HSE06 ΔSCF on r²SCAN+rVV10 geometries run on HfO2 (amorphous, 6.7 surface OH per nm²), C atom (bonded to 3 H and C; the higher in binding energy of 2 such) of intact adsorbed iPrOH, coverage 0.84 per nm² (remark: its lab check passed, but had no case like this; one small patch, and a learned potential made the glass) finished: core-level C 1s binding energy (from the vacuum level of the adsorbate-free surface, calibrated to one measured line) = 289.92 eV